1. amorphous In-Ga-Zn-O (In:Ga:Zn = 1:3:2), O atom (neighbours Ga at 1.88 Å (which has 4 O), Ga at 1.90 Å (4 O), Ga at 1.99 Å (5 O); 3.3 Å from the defect) at an O vacancy (charge +2; the missing O was bonded to 1 In, 1 Ga and 1 Zn; nearest metals Zn at 2.4 Å, In at 2.5 Å, Ga at 2.8 Å, Zn at 3.1 Å and Zn at 3.3 Å), 1 eV broadening, energy scale calibrated to ZnO's measured peak: r2SCAN with a full core hole (remark: not checked against measurements; a learned potential made the glass) peak cross-section of the O K-edge absorption (1st of 3 peaks) 1.26 Mb, peak cross-section of the O K-edge absorption (2nd of 3 peaks) 0.59 Mb, peak cross-section of the O K-edge absorption (3rd of 3 peaks) 0.65 Mb
2. amorphous InGaZnO4 of low density (5.24 g/cm³), O atom (of a hydroxyl; neighbours In at 2.14 Å (which has 6 O), In at 2.17 Å (5 O); H at 0.967 Å; 0.97 Å from the defect) at interstitial H (charge +1; as a hydroxyl; nearest metals In at 2.6 Å, In at 2.7 Å, Ga at 3.0 Å, Ga at 3.1 Å and Zn at 3.1 Å), 1 eV broadening, energy scale calibrated to ZnO's measured peak: LAK with a full core hole on r2SCAN geometries (remark: not checked against measurements; a learned potential made the glass) peak cross-section of the O K-edge absorption (1st of 4 peaks) 1.21 Mb, peak cross-section of the O K-edge absorption (2nd of 4 peaks) 0.83 Mb, peak cross-section of the O K-edge absorption (3rd of 4 peaks) 0.58 Mb, peak cross-section of the O K-edge absorption (4th of 4 peaks) 0.38 Mb
3. In-Ga-O in the amorphous phase (In:Ga at. ratio 1:1), O atom (neighbours Ga at 1.88 Å (which has 3 O), In at 2.12 Å (6 O), In at 2.17 Å (6 O); 3.1 Å from the defect) at an O vacancy (charge 0; the missing O was bonded to 1 In and 2 Ga; nearest metals Ga at 1.5 Å, Ga at 1.6 Å, In at 2.3 Å, In at 3.5 Å and Ga at 3.6 Å), 1 eV broadening, energy scale calibrated to ZnO's measured peak: r2SCAN with half a core hole (remark: not checked against measurements; a learned potential made the glass; includes a lasting rearrangement of the glass) peak cross-section of the O K-edge absorption (1st of 4 peaks) 0.98 Mb, peak cross-section of the O K-edge absorption (2nd of 4 peaks) 0.94 Mb, peak cross-section of the O K-edge absorption (3rd of 4 peaks) 0.87 Mb, peak cross-section of the O K-edge absorption (4th of 4 peaks) 0.39 Mb
4. amorphous In-Ga-Zn-O (In:Ga:Zn = 1:1:4), O atom (neighbours Zn at 1.98 Å (which has 4 O), Zn at 1.98 Å (4 O), Zn at 2.04 Å (5 O), In at 2.27 Å (6 O)), defect-free, quenched sample 4, 1 eV broadening, energy scale calibrated to ZnO's measured peak: r2SCAN with a full core hole (remark: not checked against measurements; a learned potential made the glass) peak cross-section of the O K-edge absorption (1st of 4 peaks) 1.06 Mb, peak cross-section of the O K-edge absorption (2nd of 4 peaks) 0.89 Mb, peak cross-section of the O K-edge absorption (3rd of 4 peaks) 0.55 Mb, peak cross-section of the O K-edge absorption (4th of 4 peaks) 0.39 Mb
5. amorphous In-Ga-Zn-O (In:Ga:Zn = 1:3:6), O atom (neighbours Ga at 1.84 Å (which has 4 O), Zn at 2.00 Å (4 O), Zn at 2.03 Å (4 O), Zn at 2.04 Å (5 O)), defect-free, quenched sample 1, 1 eV broadening, energy scale calibrated to ZnO's measured peak: LAK with a full core hole on r2SCAN geometries (remark: not checked against measurements; a learned potential made the glass) peak cross-section of the O K-edge absorption (the only peak) 1.27 Mb
6. In-Zn-O in the amorphous phase (In:Zn at. ratio 1:1), O atom (neighbours Zn at 1.99 Å (which has 3 O), In at 2.08 Å (5 O), In at 2.11 Å (5 O), Zn at 2.42 Å (4 O); 2.39 Å from the defect) at an O vacancy (charge 0; the missing O was bonded to 1 In and 3 Zn; nearest metals Zn at 1.5 Å, Zn at 1.7 Å, Zn at 1.7 Å, Zn at 2.7 Å and In at 3.0 Å), 1 eV broadening, energy scale calibrated to ZnO's measured peak: r2SCAN with a full core hole (remark: not checked against measurements; a learned potential made the glass; it may ionize in a larger cell; includes a lasting rearrangement of the glass) peak cross-section of the O K-edge absorption (1st of 2 peaks) 0.87 Mb, peak cross-section of the O K-edge absorption (2nd of 2 peaks) 0.51 Mb
7. glassy In$_{2}$O$_{3}$, O atom (neighbours In at 1.99 Å (which has 5 O), In at 2.06 Å (6 O), In at 2.11 Å (6 O)), defect-free, quenched sample 3, 1 eV broadening, energy scale calibrated to ZnO's measured peak: r2SCAN with half a core hole (remark: not checked against measurements; a learned potential made the glass) peak cross-section of the O K-edge absorption (1st of 5 peaks) 0.98 Mb, peak cross-section of the O K-edge absorption (2nd of 5 peaks) 0.75 Mb, peak cross-section of the O K-edge absorption (3rd of 5 peaks) 0.96 Mb, peak cross-section of the O K-edge absorption (4th of 5 peaks) 0.91 Mb, peak cross-section of the O K-edge absorption (5th of 5 peaks) 0.46 Mb
8. amorphous In-Ga-Zn-O (In:Ga:Zn = 10:1:1), O atom (neighbours In at 2.10 Å (which has 5 O), In at 2.18 Å (5 O), In at 2.18 Å (5 O), In at 2.52 Å (6 O)), defect-free, quenched sample 3, 1 eV broadening, energy scale calibrated to ZnO's measured peak: r2SCAN with half a core hole (remark: not checked against measurements; a learned potential made the glass) peak cross-section of the O K-edge absorption (1st of 3 peaks) 1.21 Mb, peak cross-section of the O K-edge absorption (2nd of 3 peaks) 0.95 Mb, peak cross-section of the O K-edge absorption (3rd of 3 peaks) 0.98 Mb
9. In-Zn-O in the amorphous phase (In:Zn at. ratio 1:3), O atom (neighbours In at 2.16 Å (which has 6 O), In at 2.16 Å (6 O), In at 2.18 Å (5 O), In at 2.32 Å (6 O)), defect-free, quenched sample 1, 1 eV broadening, energy scale calibrated to ZnO's measured peak: LAK with a full core hole on r2SCAN geometries (remark: not checked against measurements; a learned potential made the glass) peak cross-section of the O K-edge absorption (1st of 3 peaks) 0.96 Mb, peak cross-section of the O K-edge absorption (2nd of 3 peaks) 0.75 Mb, peak cross-section of the O K-edge absorption (3rd of 3 peaks) 0.38 Mb
10. amorphous In-Ga-Zn-O (In:Ga:Zn = 2:1:2), O atom (neighbours Zn at 1.89 Å (which has 4 O), Zn at 1.94 Å (4 O), In at 2.08 Å (5 O)), defect-free, quenched sample 1, 1 eV broadening, energy scale calibrated to ZnO's measured peak: r2SCAN with a full core hole (remark: not checked against measurements; a learned potential made the glass) peak cross-section of the O K-edge absorption (1st of 3 peaks) 0.89 Mb, peak cross-section of the O K-edge absorption (2nd of 3 peaks) 0.90 Mb, peak cross-section of the O K-edge absorption (3rd of 3 peaks) 0.45 Mb
11. amorphous In-Ga-Zn oxide (In:Ga:Zn = 1:1:2), O atom (neighbours Zn at 1.87 Å (which has 4 O), Zn at 1.92 Å (4 O), In at 2.12 Å (5 O); 3.22 Å from the defect) at an O vacancy (charge +2; the missing O was bonded to 1 In, 1 Ga and 2 Zn; nearest metals Zn at 2.4 Å, Zn at 2.4 Å, Ga at 2.6 Å, Zn at 3.3 Å and Ga at 3.4 Å), 1 eV broadening, energy scale calibrated to ZnO's measured peak: r2SCAN with a full core hole (remark: not checked against measurements; a learned potential made the glass; includes a lasting rearrangement of the glass) peak cross-section of the O K-edge absorption (1st of 3 peaks) 0.81 Mb, peak cross-section of the O K-edge absorption (2nd of 3 peaks) 0.80 Mb, peak cross-section of the O K-edge absorption (3rd of 3 peaks) 0.67 Mb
12. amorphous In-Ga-Zn-O (In:Ga:Zn = 3:1:1), O atom (neighbours In at 2.24 Å (which has 6 O), In at 2.28 Å (5 O), In at 2.32 Å (6 O), Zn at 2.32 Å (5 O), In at 2.38 Å (6 O)), defect-free, quenched sample 3, 1 eV broadening, energy scale calibrated to ZnO's measured peak: r2SCAN with a full core hole (remark: not checked against measurements; a learned potential made the glass) peak cross-section of the O K-edge absorption (1st of 2 peaks) 1.01 Mb, peak cross-section of the O K-edge absorption (2nd of 2 peaks) 0.93 Mb
13. amorphous Ga2O3, O atom (neighbours Ga at 1.81 Å (which has 3 O), Ga at 1.89 Å (4 O), Ga at 1.97 Å (6 O); 2.83 Å from the defect) at an O vacancy (charge 0; the missing O was bonded to 3 Ga; nearest metals Ga at 1.3 Å, Ga at 1.8 Å, Ga at 1.9 Å, Ga at 3.2 Å and Ga at 3.4 Å), 1 eV broadening, energy scale calibrated to ZnO's measured peak: r2SCAN with a full core hole (remark: not checked against measurements; a learned potential made the glass; includes a lasting rearrangement of the glass) peak cross-section of the O K-edge absorption (1st of 3 peaks) 1.16 Mb, peak cross-section of the O K-edge absorption (2nd of 3 peaks) 0.92 Mb, peak cross-section of the O K-edge absorption (3rd of 3 peaks) 0.60 Mb
14. amorphous In-Ga-Zn-O (In:Ga:Zn = 4:2:3), O atom (neighbours In at 2.05 Å (which has 4 O), In at 2.07 Å (6 O), In at 2.10 Å (5 O); 2.6 Å from the defect) at an O vacancy (charge 0; the missing O was bonded to 1 In, 1 Ga and 1 Zn; nearest metals Ga at 1.5 Å, Zn at 1.6 Å, In at 2.1 Å, In at 3.2 Å and In at 3.4 Å), 1 eV broadening, energy scale calibrated to ZnO's measured peak: r2SCAN with a full core hole (remark: not checked against measurements; a learned potential made the glass) peak cross-section of the O K-edge absorption (1st of 4 peaks) 1.02 Mb, peak cross-section of the O K-edge absorption (2nd of 4 peaks) 0.56 Mb, peak cross-section of the O K-edge absorption (3rd of 4 peaks) 0.68 Mb, peak cross-section of the O K-edge absorption (4th of 4 peaks) 0.41 Mb
15. amorphous In-Ga-Zn oxide (In:Ga:Zn = 3:1:2), O atom (neighbours In at 2.05 Å (which has 5 O), In at 2.08 Å (5 O), In at 2.31 Å (6 O), In at 2.56 Å (6 O)), defect-free, quenched sample 3, 1 eV broadening, energy scale calibrated to ZnO's measured peak: r2SCAN with a full core hole (remark: not checked against measurements; a learned potential made the glass) peak cross-section of the O K-edge absorption (1st of 3 peaks) 1.35 Mb, peak cross-section of the O K-edge absorption (2nd of 3 peaks) 0.68 Mb, peak cross-section of the O K-edge absorption (3rd of 3 peaks) 0.41 Mb
16. In-Ga-O in the amorphous phase (In:Ga at. ratio 3:1), O atom (neighbours Ga at 1.81 Å (which has 5 O), In at 2.08 Å (5 O), In at 2.09 Å (6 O)), defect-free, quenched sample 1, 1 eV broadening, energy scale calibrated to ZnO's measured peak: r2SCAN with a full core hole (remark: not checked against measurements; a learned potential made the glass) peak cross-section of the O K-edge absorption (1st of 3 peaks) 0.90 Mb, peak cross-section of the O K-edge absorption (2nd of 3 peaks) 0.79 Mb, peak cross-section of the O K-edge absorption (3rd of 3 peaks) 0.56 Mb